{"compound": "MoSi2-type Ti2Pd", "space_group": "I4/mmm", "system": "+1% uniaxial deformation along [001]", "method": "DFT (r2SCAN)", "mean transverse strain [%]": -0.384}